DFT results

When a surface Hf atom (bonded to 5 O and F, and to N of the adsorbate; 3.3 Å below the adsorbate-free surface's top heavy atom) beside intact adsorbed HfCp(NMe2)3 on amorphous HfO2 with 6.7 F per nm² (coverage 0.84 per nm²) is calculated with r2SCAN ΔSCF on r2SCAN+rVV10 geometries (remark: its lab check passed, but had no case like this; one small patch, and a learned potential made the glass; the surface is metastable, as it has a lower form; its calibration, in a metal, may not carry over; less sure for a transition metal in a compound), the core-level Hf 4f7/2 binding energy (from the vacuum level of the adsorbate-free surface, calibrated to one measured line) is 22.25 eV.